Calculated properties

At the HSE06 ΔSCF on r2SCAN+rVV10 geometries level, a C atom (in C8H25N4Zr; bonded to 3 H and N; one of 8 alike) of reacted Zr(NMe2)4 (turned into C8H25N4Zr (with H from the slab, on Ga and O)) on amorphous InGaZnO4 with 6.9 OH per nm² (coverage 0.86 per nm²) (remark: not checked against measurements; one small patch, and a learned potential made the glass; the surface is metastable, as it has a lower form; other products may be lower) shows a ΔE<sub>B</sub>(C 1s) referenced to the mean of 8 C atoms bonded to 3 H and N in gas-phase TDMAZ of -0.48 eV.
At the RPBE//r2SCAN+rVV10 level, the reaction GaBr2* + F* → GaFBr2(g) at the added Ga atom (originally bonded to 6 F) on GaF<sub>3</sub>(01-12) with one added GaF<sub>3</sub> unit (2.01 nm² cell) (remark: not checked against measurements; a state may be metastable) shows an E<sub>des</sub> of the etch product of 0.57 eV.
At the HSE06 ΔSCF on r2SCAN+rVV10 geometries level, a surface Hf atom (bonded to 6 O, and to N of the adsorbate; 1.1 Å below the adsorbate-free surface's top heavy atom) beside intact adsorbed pyridine on hydroxylated (001) face of monoclinic-phase HfO<sub>2</sub> bearing 7.6 bridging OH groups per square nanometer (coverage 0.95 per nm²) (remark: its lab check passed, but had no case like this; its calibration, in a metal, may not carry over; less sure for a transition metal in a compound) shows a binding energy E<sub>b</sub> of the hafnium 4f7/2 level with respect to the vacuum level of the surface without adsorbates (calibrated to one measured line) of 21.32 eV.
At the r²SCAN level, Cr at the Σ13 (31-40)[0001] symmetric tilt grain boundary in hcp Ru (most stable site, one solute atom per 0.83 nm²) shows a shortest Cr-Ru distance from the solute of 2.33 Å, a Bader partial charge of the Cr impurity atom of 0.80 e, a Hirshfeld magnetic moment on the Cr solute atom of 0.91 Bohr magnetons and a site volume of the Cr solute from Voronoi tessellation of 13.3 Å³.